Compound & System & Functional & Remark & E_TS(covered) − E_TS(clean), both relative to the gas phase [eV] \\
\hline
reaction MoO2(acac)2* → MoO(acac)2* + O* on Mo(321) precovered with 5.4 CO per nm² & 1.67 nm² cell, acac: acetylacetonate & optB88-vdW//rev-vdW-DF2 & the same calculation in rev-vdW-DF2 missed its lab check on clean surfaces' barriers; the surface itself rearranges; the layer rearranges into a higher form than its reference, and a lower one may exist; the clean surface was searched harder than the layer; it binds differently on the clean surface & 1.75 \\